Simulation summary

formula & space group & theory & energy of mixing from ScSbS and ScSbSe in the P4/nmm structure [meV/atom] \\
\hline
Sc4Sb4Se3S & I4mm, no. 107 & DFT (r2SCAN) & 4.982 \\